{"formula": "rhodium silicide", "sg": "Pnma, no. 62", "case": "mobile holes (h⁺)", "xc": "r2SCAN + SOC", "remark": "The undoped crystal's own electrons and holes change the coefficient by 10 μV/K or more up to 10²¹ per cm³ at 300 K, up to 10²¹ at 600 K and up to 10²¹ at 900 K, and the second set's often at heavier doping and lower temperature too. Those values, of which some even have their sign reversed, hang on the overlap, and on giving electrons and holes the same relaxation time. HSE06 gives these bands no gap", "Seebeck coefficient at 600 K (doping 1e+18 per cm³) [μV/K]": -20, "Seebeck coefficient at 600 K (doping 1e+19 per cm³) [μV/K]": -20, "Seebeck coefficient at 600 K (doping 1e+20 per cm³) [μV/K]": -19, "Seebeck coefficient at 600 K (doping 1e+21 per cm³) [μV/K]": -12}
{"formula": "Ba4YSbO8", "sg": "Cmmm, no. 65", "case": "negative charge carriers (e⁻)", "xc": "HSE06 + SOC", "Seebeck coefficient at 600 K (doping 1e+18 per cm³) [μV/K]": -510, "Seebeck coefficient at 600 K (doping 1e+19 per cm³) [μV/K]": -314, "Seebeck coefficient at 600 K (doping 1e+20 per cm³) [μV/K]": -139}
{"formula": "K4Be3O5", "sg": "C2/c, no. 15", "case": "mobile holes (h⁺)", "xc": "r2SCAN + SOC", "remark": "The holes are so heavy that they may hop rather than move in bands, which the calculation assumes", "Seebeck coefficient at 600 K (doping 1e+18 per cm³) [μV/K]": 848, "Seebeck coefficient at 600 K (doping 1e+19 per cm³) [μV/K]": 650, "Seebeck coefficient at 600 K (doping 1e+20 per cm³) [μV/K]": 451, "Seebeck coefficient at 600 K (doping 1e+21 per cm³) [μV/K]": 255}
{"formula": "LaAgMo2O8", "sg": "I-4", "case": "holes", "xc": "HSE06 + SOC", "remark": "The holes are so heavy that they may hop rather than move in bands, which the calculation assumes", "Seebeck coefficient at 600 K (doping 1e+18 per cm³) [μV/K]": 812, "Seebeck coefficient at 600 K (doping 1e+19 per cm³) [μV/K]": 614, "Seebeck coefficient at 600 K (doping 1e+20 per cm³) [μV/K]": 416, "Seebeck coefficient at 600 K (doping 1e+21 per cm³) [μV/K]": 222}
{"formula": "Rb2ScSi4O10F", "sg": "I4/m", "case": "holes", "xc": "r2SCAN + SOC", "Seebeck coefficient at 600 K (doping 1e+18 per cm³) [μV/K]": 751, "Seebeck coefficient at 600 K (doping 1e+19 per cm³) [μV/K]": 553, "Seebeck coefficient at 600 K (doping 1e+20 per cm³) [μV/K]": 354, "Seebeck coefficient at 600 K (doping 1e+21 per cm³) [μV/K]": 154}
{"formula": "LiGeBO4", "sg": "I-4, no. 82", "case": "negative charge carriers (e⁻)", "xc": "HSE06 + SOC", "Seebeck coefficient at 600 K (doping 1e+18 per cm³) [μV/K]": -513, "Seebeck coefficient at 600 K (doping 1e+19 per cm³) [μV/K]": -317, "Seebeck coefficient at 600 K (doping 1e+20 per cm³) [μV/K]": -139}
{"formula": "Lu3BiO3", "sg": "C2/m", "case": "electrons", "xc": "HSE06 + SOC", "Seebeck coefficient at 600 K (doping 1e+18 per cm³) [μV/K]": 400, "Seebeck coefficient at 600 K (doping 1e+19 per cm³) [μV/K]": -102, "Seebeck coefficient at 600 K (doping 1e+20 per cm³) [μV/K]": -333, "Seebeck coefficient at 600 K (doping 1e+21 per cm³) [μV/K]": -138}
{"formula": "BaBiO2I", "sg": "Cmcm", "case": "electrons", "xc": "r2SCAN + SOC", "Seebeck coefficient at 600 K (doping 1e+18 per cm³) [μV/K]": -675, "Seebeck coefficient at 600 K (doping 1e+19 per cm³) [μV/K]": -477, "Seebeck coefficient at 600 K (doping 1e+20 per cm³) [μV/K]": -280, "Seebeck coefficient at 600 K (doping 1e+21 per cm³) [μV/K]": -99}